formula & symmetry & case & theory & remark & γ_surf [J m-2] \\
\hline
TaNbC2 & R-3m & (10-10) surface, 3.6 Å film & r2SCAN & doubtful: it includes the strain energy of another functional's geometry & 2.90 \\
ThCr2Si2-type Ir₂Si₂Y (100) surface & - & 6.0 Å thick film & PET-OMat-S (machine-learned potential) & - & 1.98 \\
Al₄GaSb₅ (010) surface & Imm2 & 10.9 Å thick film & LDA & doubtful: it includes the strain energy of another functional's geometry & 0.70 \\
AgPb (110) surface & Pm3̄m & 10.3 Å thick film & PET-OMat-S (machine-learned potential) & - & 0.30 \\
As₂STe₂ (010) surface & Cm & 5.9 Å thick film & r2SCAN & doubtful: it includes the strain energy of another functional's geometry & 0.22 \\
aluminum nitride (110) surface & F4̄3m & 15.5 Å thick film & r²SCAN+D3(BJ) & doubtful: it includes the strain energy of another functional's geometry & 2.81 \\
1T''-niobium ditelluride (010) surface & - & 7.2 Å thick film & MACE-MPA-0 (machine-learned potential) & - & 0.45 \\
monoclinic hafnia (010) surface & - & 10.3 Å thick film & PBEsol & - & 2.75 \\
GaAlNAs & P3m1 & (11-20) surface, 3.6 Å film & LDA & doubtful: it includes the strain energy of another functional's geometry & 0.35 \\
Pb₅Se₄Te (112̄0) surface & R3̄m & 8.7 Å thick film & LDA & doubtful: it includes the strain energy of another functional's geometry & 0.42 \\
sodium carbide (110) surface & I4₁/acd & 9.6 Å thick film & PBE+D4 & doubtful: it includes the strain energy of another functional's geometry & 0.50 \\
manganese distannide (101) surface & I4/mcm & 10.3 Å thick film & PBEsol & - & 0.97 \\